{"formula": "RuIr2Co2", "sg": "P-3m1, No. 164", "xc": "r²SCAN", "net magnetization [μB/atom]": 0.76}
{"formula": "calcium pyrotantalate", "sg": "C2/m, No. 12", "case": "niobium dopant on a tantalum site, 1/6 substitution", "xc": "SG4", "energy of substitution [eV]": 0.33}
{"formula": "SrPb2F6", "sg": "Immm", "xc": "SevenNet-l3i5+D3(BJ) (machine-learned potential)", "heat of formation [eV atom⁻¹]": -2.99}
{"formula": "Zn2Ga", "sg": "I4/mmm, No. 139", "case": "neutral nitrogen in an interstitial position, in the gallium-rich limit, using a cell of 27 atoms", "xc": "PBEsol", "E_form [eV]": 1.77}
{"formula": "wurtzite-stannite Cu2CdSiS4", "case": "vanadium dopant on a cadmium site, 1/4 substitution", "xc": "PBEsol+DMFT", "largest long-lived d-shell local moment in the paramagnetic state [μ_B]": 2.907, "largest instantaneous d-shell magnetic moment [μ_B]": 3.023}
{"formula": "IrCuO4(110) surface", "sg": "I4_1md, No. 109", "case": "t_film = 4.4 Å", "xc": "LDA", "calculated bandgap energy [eV]": 0.00}
{"formula": "MgYPdAu", "sg": "F-43m", "case": "(110) surface, 9.6 Å film", "xc": "HSE06", "remark": "doubtful: it includes the strain energy of another functional's geometry", "surface energy σ [J m-2]": 0.99}
{"formula": "rock-salt hafnium carbide", "case": "palladium dopant on a hafnium site, 12.5% Pd-doped", "xc": "r²SCAN", "electronic DOS in a window of about ±0.4 eV centered on the Fermi energy [states/eV per atom]": 0.135}